Simulation summary

Task: estimate the DFT (PBEsol) result for Al_Ge (6-fold site) in EuCoGe3 [I4mm, No. 107] (1 out of 15).
Answer: substitution energy 0.1 eV

Task: estimate the r2SCAN meta-GGA result for Sn_Bi in FeBi2HfO6 [P2_1/c, No. 14] (1 out of 8).
Answer: substitution energy -0.5 eV

Q: What does N12 give for Si substituting for Se in stannite Cu2ZnGeSe4 [I-42m] (1 in 16) (remark: doubtful: it includes the strain energy of another functional's geometry)?
A: The substitution energy is 2.4 eV.

Q: What does PET-MAD-S 1.6 (machine-learned potential) give for Si_In in RbInAs [C2/m, No. 12] (1 out of 12)?
A: The substitution energy is 1.1 eV.

Task: estimate the r2SCAN meta-GGA result for K substituting for Cs in CsHF [C2/m] (1 in 8).
Answer: substitution energy 0.0 eV

Q: What does PET-OMat-S (machine-learned potential) give for As substituting for Se in Hg4SSe2Te [Pmm2] (1 in 8)?
A: The substitution energy is 1.0 eV.

Q: What does AM05 give for P substituting for Te in Pd2BiTe3 [P-3m1] (1 in 18) (remark: doubtful: it includes the strain energy of another functional's geometry)?
A: The substitution energy is 0.7 eV.

Q: What does MACE-MPA-0 (machine-learned potential) give for Co substituting for Al in Cu3AlTe4 [P-43m] (1 in 4)?
A: The substitution energy is 1.2 eV.

Q: What does WC give for W_Mo in VMo2CrN4 [P-6m2, No. 187] (1 out of 8) (remark: doubtful: it includes the strain energy of another functional's geometry)?
A: The substitution energy is 0.4 eV.

Q: What does r2SCAN meta-GGA give for Hf substituting for Sr in SrSnO3 [Imma] (1 in 8) (remark: doubtful)?
A: The substitution energy is 2.6 eV.

Task: estimate the r2SCAN meta-GGA result for Zn_Al (site 1 of 2) in MnAl3 [I4/mmm, No. 139] (1 out of 27).
Answer: substitution energy 0.1 eV

Q: What does HSE06 hybrid DFT give for Sn substituting for Pd in Pd3Te8 [R-3] (1 in 9)?
A: The substitution energy is 1.4 eV.

Task: estimate the PET-OMat-S (machine-learned potential) result for Pt_Al in hexagonal close-packed Al (1 out of 36).
Answer: substitution energy -1.8 eV

Task: estimate the PET-OMat-S (machine-learned potential) result for Ga_Pt in HfRhPtZn [I-4m2, No. 119] (1 out of 8).
Answer: substitution energy 1.9 eV

Q: What does HSE06 hybrid DFT give for P substituting for Te (site 1 of 2) in Y8BTe4Se3 [R-3m] (1 in 8)?
A: The substitution energy is 0.9 eV.

Task: estimate the DFT (PBEsol) result for Mg_Bi in Pd6ZnBi [P4/mmm, No. 123] (1 out of 4).
Answer: substitution energy -0.6 eV

Task: estimate the HSE06 hybrid DFT result for N_C (next to 5 Hf and 1 Mo) in Hf3MoC4 [P-1, No. 2] (1 out of 16).
Answer: substitution energy -1.7 eV

Q: What does PET-OMat-S (machine-learned potential) give for Rh_Ag in delafossite AgInO2 (1 out of 7)?
A: The substitution energy is 1.8 eV.

Q: What does N12 give for Si_As (site 2 of 2) in ordered InAs0.75Sb0.25 [I-42m, No. 121] (1 out of 12)?
A: The substitution energy is 1.5 eV.

Q: What does r2SCAN+rVV10 give for Sb_Sn in SrLaFeSnO6 [Pc, No. 7] (1 out of 4) (remark: not the ground state; doubtful: it includes the strain energy of another functional's geometry)?
A: The substitution energy is 1.1 eV.

Task: estimate the r2SCAN meta-GGA result for Ga_Sc (site 2 of 2) in Sc2AlN3 [Pmmn, No. 59] (1 out of 16).
Answer: substitution energy 4.1 eV

Q: What does r2SCAN+SOC give for In substituting for Au in BaAuGe [P63/mmc] (1 in 8) (remark: doubtful: it includes the strain energy of another functional's geometry)?
A: The substitution energy is 0.0 eV.

Task: estimate the HSE06 hybrid DFT result for Au_Rh (site 1 of 3) in Sr2Rh4AgSb3 [P-4m2, No. 115] (1 out of 16) (remark: doubtful: it includes the strain energy of another functional's geometry).
Answer: substitution energy 1.4 eV

Q: What does vdW-DF-cx give for Ge substituting for Si (next to 6 Fe, 1 Mn and 6 Si) in MnFe3Si4 [R3] (1 in 16) (remark: doubtful: it includes the strain energy of another functional's geometry)?
A: The substitution energy is 1.0 eV.

Task: estimate the r2SCAN meta-GGA result for Hf_Zr in ZrNb3C2N2 [P4/mmm, No. 123] (1 out of 4).
Answer: substitution energy -0.2 eV

Q: What does r2SCAN meta-GGA give for Si substituting for Ga in GaPSe3Te [P1] (1 in 6)?
A: The substitution energy is 1.6 eV.

Q: What does r2SCAN meta-GGA give for Ga_In (site 3 of 3) in ordered In0.5Al0.5Sb [Pm, No. 6] (1 out of 12)?
A: The substitution energy is 0.1 eV.

Q: What does DFT-LDA give for Ag_Zn in ordered Mg0.5Zn0.5Ni2 [F-43m, No. 216] (1 out of 4) (remark: doubtful: it includes the strain energy of another functional's geometry)?
A: The substitution energy is 0.5 eV.

Q: What does BEEF-vdW give for boron at the copper position (site 1 of 2) in Cu3AsSe4 [I-42m, no. 121] (1 out of 12) (remark: doubtful: it includes the strain energy of another functional's geometry)?
A: The substitution energy is 0.6 eV.

Q: What does MACE-MPA-0 (machine-learned potential) give for B_N (site 1 of 2) in YHf2N3 [C2/m, No. 12] (1 out of 15)?
A: The substitution energy is 2.5 eV.

Task: estimate the r2SCAN meta-GGA result for B_C in Hf4C2SbTe [P-6m2, No. 187] (1 out of 8).
Answer: substitution energy 0.5 eV

Task: estimate the DFT (PBEsol) result for S substituting for O in NiRh2O4 [I41/amd] (1 in 16).
Answer: substitution energy 0.8 eV